Calculated properties

Within PBEsol ΔSCF on r2SCAN+rVV10 geometries, a surface Al atom (bonded to 3 N, and to N of the adsorbate; level with the adsorbate-free surface's top heavy atom; Al-N 1.80 to 1.89 Å, Al-adsorbate N 2.00 Å; one of 3 alike) beside reacted Ta(NMe2)5 (split into C8H24N4Ta (on Al and N) and C2H6N (on Al)) on clean (101̄0) surface of AlN (adsorbate coverage of 0.59 per nm²) (remark: its lab check passed, but had no case like this; its calibration, in a metal, may not carry over; other products may be lower) is found to have a BE(Al 2p3/2) relative to E_vac of the surface prior to adsorption (single-line experimental calibration) of 77.61 eV.

Within PBEsol ΔSCF on r2SCAN+rVV10 geometries, a surface Al atom (bonded to 3 O, H and Cl; 1.9 Å below the adsorbate-free surface's top heavy atom) beside the adsorbed product of the step O-H* + SiH2(NEt2)2 → O-SiH2(NEt2)* + HNEt2 on chlorinated α-Al₂O₃(0001) surface with 5.1 nm⁻² terminal Cl and 5.1 nm⁻² bridging OH (adsorbate coverage of 0.73 per nm²) (remark: its lab check passed, but had no case like this; its calibration, in a metal, may not carry over; the product may have lower forms) is found to have a BE(Al 2p3/2) relative to E_vac of the surface prior to adsorption (single-line experimental calibration) of 81.08 eV.